Within r2SCAN+D3(BJ), C₈H₈OS₂ (P1̄) (under biaxial strain of +1% in the (001) plane) is found to have a directionally averaged hole effective mass (harmonic mean) of 4.249 m0, a strain energy of 0.086 meV per atom and a mean in-plane stress σ∥ (positive = tensile) of 0.200 GPa.
Within DFT (PBEsol), ZnSiN₂ (R3m) (fixed ZnGeN₂ cell) is found to have a softest optical mode frequency at q = 0 (negative if unstable) of 169.0 cm⁻¹.